Calculated properties

ZrIr2Pd [P4/mmm], neutral Pd-site vacancy, 32 atoms per supercell, pure elements as reference by r2SCAN+SOC (remark: doubtful) → formation energy E_f 2.58 eV
Sc4PdAu2Ga [R-3m], neutral Pd-on-Sc antisite defect (14-fold site), 32 atoms per supercell by r2SCAN+SOC → near-Fermi-level density of states (DOS, window half-width ≈ 0.4 eV) 0.579 states/eV per atom